DFT results

Task: estimate the DFT (PBE) result for a neutral Ge-site vacancy (V_Ge) (site 3 of 4) in Ge2Si5 (Cm) (42 atoms per supercell).
Answer: mean outward shift of the defect site's first shell of neighbours -0.335 Å and largest shift of a host atom 0.392 Å

Task: estimate the DFT-LDA result for a neutral Si-site vacancy (V_Si) in FeSi-type ruthenium monosilicide (32 atoms per supercell).
Answer: mean outward shift of the defect site's first shell of neighbours -0.043 Å and largest shift of a host atom 0.105 Å

Task: estimate the DFT (PBE) result for a neutral Ta-on-Mo antisite (Ta_Mo) (site 1 of 2) in MoTaN2 (P-3m1) (32 atoms per supercell).
Answer: mean outward shift of the defect site's first shell of neighbours 0.000 Å and largest shift of a host atom 0.023 Å

Q: What does DFT (PBE) give for a neutral Sc-site vacancy (V_Sc) (site 3 of 4) in InSc4Y3N8 (Pm) (32 atoms per supercell)?
A: The mean outward shift of the defect site's first shell of neighbours is 0.189 Å and the largest shift of a host atom is 0.222 Å.

Task: estimate the DFT (PBE) result for a neutral Cs-site vacancy (V_Cs) in InLiCs2Br6 (Fm-3m) (30 atoms per supercell).
Answer: mean outward shift of the defect site's first shell of neighbours 0.043 Å and largest shift of a host atom 0.231 Å

Q: What does PBE+D3(BJ) give for a neutral Se vacancy (site 1 of 3) in Mo2SSe3 (P3m1) (24-atom cell)?
A: The mean outward shift of the defect site's first shell of neighbours is -0.034 Å and the largest shift of a host atom is 0.045 Å.

Task: estimate the DFT (r2SCAN) result for a neutral Hf vacancy in Hf2Zr2TiN5 (C2/m) (30-atom cell).
Answer: mean outward shift of the defect site's first shell of neighbours 0.118 Å and largest shift of a host atom 0.165 Å

Q: What does DFT (r2SCAN) give for a neutral Cd vacancy (site 1 of 5) in Cd5ZnSe3Te3 (Cm) (36-atom cell)?
A: The mean outward shift of the defect site's first shell of neighbours is -0.171 Å and the largest shift of a host atom is 0.392 Å.

Task: estimate the DFT (PBE) result for a neutral Sn-site vacancy (V_Sn) in ordered Sn0.5Ge0.5O2 (Pmn21) (24 atoms per supercell).
Answer: mean outward shift of the defect site's first shell of neighbours 0.080 Å and largest shift of a host atom 0.297 Å

Q: What does DFT (PBE) give for a neutral Mo-site vacancy (V_Mo) (12-fold site) in Mo3B2 (P4/mbm) (30 atoms per supercell)?
A: The mean outward shift of the defect site's first shell of neighbours is -0.040 Å and the largest shift of a host atom is 0.066 Å.

Task: estimate the DFT (r2SCAN) result for a neutral Cl-site vacancy (v_Cl) (5-fold site) in VLi6Cl8 (Fm-3m) (30 atoms per supercell).
Answer: mean outward shift of the defect site's first shell of neighbours 0.024 Å and largest shift of a host atom 0.167 Å

Q: What does DFT (PBE) give for a neutral N-site vacancy (V_N) in w-indium nitride (36 atoms per supercell)?
A: The mean outward shift of the defect site's first shell of neighbours is -0.038 Å and the largest shift of a host atom is 0.043 Å.

Q: What does DFT (PBE) give for a neutral Ta vacancy (site 1 of 2) in MgHfTa2O8 (P2) (24-atom cell)?
A: The mean outward shift of the defect site's first shell of neighbours is 0.219 Å and the largest shift of a host atom is 0.361 Å.

Q: What does DFT (PBEsol) give for a neutral Ge-site vacancy (V_Ge) (site 6 of 9) in ordered Ge0.9Sn0.1 (R3m) (30 atoms per supercell)?
A: The mean outward shift of the defect site's first shell of neighbours is -0.368 Å and the largest shift of a host atom is 0.520 Å.

Q: What does DFT-LDA give for a neutral In-site vacancy (V_In) (site 1 of 2) in AlGaInAs3 (Pmm2) (24 atoms per supercell)?
A: The mean outward shift of the defect site's first shell of neighbours is -0.349 Å and the largest shift of a host atom is 0.373 Å.

Q: What does DFT (PBE) give for a neutral O vacancy (site 2 of 6) in NbTi3O8 (Pmm2) (24-atom cell)?
A: The mean outward shift of the defect site's first shell of neighbours is -0.121 Å and the largest shift of a host atom is 0.254 Å.